First-principles data

Calculations on the reaction Al(tfac)2* + F* + Htfac(g) → Al(tfac)3* + HF(g) (tfac = trifluoroacetylacetonate) at a top Al atom (originally bonded to 6 F) on sixfold-coordinated site on the α-AlF3 (01-12) surface (surface unit cell of 1.92 nm²) with r2SCAN+rVV10 (remark: not checked against measurements; a state may be metastable) yield a reaction energy of the ligand's uptake of 1.93 eV.